formula & space group & method & result & expt. \\
\hline
ZIF(Cd) with F at each of ligand sites 2, 4 and 5 & - & PBE perturbation theory & refractive index n 1.261 & - \\
ZSM-22-type SiGeO4 (TON) with 0 CH2 linkages & - & the DFT code (rVV10) & refractive index n 1.531; static dielectric constant 4.30; ρ_calc 2.60 g/cc & - \\
ATO-type SiO2 with 6 CH2 bridges & - & PBE perturbation theory & refractive index n 1.539 & - \\
ZIF(Be) with Cl at each of ligand sites 2, 4 and 5 & - & PBE-D3 & refractive index n 1.539; static dielectric constant 2.62; ρ_calc 1.61 g/cc & - \\
LAU-type SiGeO4 containing 4 bridging NH groups & - & PBE perturbation theory & refractive index n 1.488 & - \\
NaLiSc2O4 & R-3m & r²SCAN, of the electrons alone, at long wavelengths & index of refraction 1.921; birefringence 0.248 & - \\
ZIF(Be) with Br at each of ligand sites 2, 4 and 5 & - & PBE-D3 & refractive index n 1.632; static dielectric constant 3.02; largest included sphere diameter 8.32 angstrom & - \\
beta-GaO(OH) & - & r²SCAN, of the electrons alone & index of refraction 1.909; birefringence 0.014 & GaO(OH) (orthorhombic, Pnma): refractive index 1.84 \\